| Formula | System | Functional | Remark | Result |
|---|---|---|---|---|
| P42/nmc-phase HfO2 whose cation sites are 3.12% Mg and whose O sites are 1.56% vacant, the vacancies compensating the dopant | polar-phase (001) in-plane lattice, ε_∥ = -1%, this phase in its lowest-energy epitaxial orientation, single quasirandom Hf31MgO63 supercell | r2SCAN+rVV10 | the tetragonal cell is distorted, and is tetragonal only on average | average QTAIM atomic charge of Mg 1.77 e; average QTAIM atomic charge of Hf 2.73 e; average QTAIM atomic charge of O -1.37 e |
| Hf0.5Zr0.5O2:Mg (3.12 cat%) in the monoclinic P21/c phase with compensating V_O on 1.56% of sites | polar-phase (111) in-plane lattice, ε_∥ = -2%, this phase in its lowest-energy epitaxial orientation, single quasirandom Zr16Hf15MgO63 supercell | r2SCAN+rVV10 | the monoclinic phase is strongly distorted | average QTAIM atomic charge of Mg 1.77 e; average QTAIM atomic charge of Hf 2.72 e; average QTAIM atomic charge of Zr 2.69 e; average QTAIM atomic charge of O -1.36 e |
| planar-constrained hexagonal h-ZnO with 66.7% of the cations replaced by Mg | pinned to the wurtzite polymorph's (0001) surface mesh, biaxial in-plane strain of 0%, cation disorder from a single Mg32Zn16O48 SQS | r2SCAN+rVV10 | - | average QTAIM atomic charge of Mg 1.73 e; average QTAIM atomic charge of Zn 1.29 e; average QTAIM atomic charge of O -1.58 e |
| tetragonal (P42/nmc) Hf0.5Zr0.5O2 with Mg on 6.25% of the cation sites and compensating vacancies on 3.12% of the O sites | clamped to the polar phase's (111) plane at 0% biaxial strain, in its own lowest orientation, one quasi-random Hf15Zr15Mg2O62 cell | r2SCAN+rVV10 | the tetragonal cell is distorted, and is tetragonal only on average | average QTAIM atomic charge of Mg 1.77 e; average QTAIM atomic charge of Hf 2.73 e; average QTAIM atomic charge of Zr 2.70 e; average QTAIM atomic charge of O -1.37 e |
| w-AlN with 12.5% of the cation sites occupied by Mg and 12.5% by Zr (dopants filling adjacent c-planes in sequence) | Al36Mg6Zr6N48 supercell, zero stress | r2SCAN+rVV10 | - | average QTAIM atomic charge of Mg 1.68 e; average QTAIM atomic charge of Al 2.49 e; average QTAIM atomic charge of Zr 2.21 e; average QTAIM atomic charge of N -2.36 e |
| P42/nmc-phase Hf0.5Zr0.5O2 whose cation sites are 6.25% Mg and whose O sites are 3.12% vacant, the vacancies compensating the dopant | fully relaxed, single Hf15Zr15Mg2O62 SQS | r2SCAN+rVV10 | the tetragonal cell is distorted, and is tetragonal only on average | average QTAIM atomic charge of Mg 1.77 e; average QTAIM atomic charge of Hf 2.73 e; average QTAIM atomic charge of Zr 2.70 e; average QTAIM atomic charge of O -1.37 e |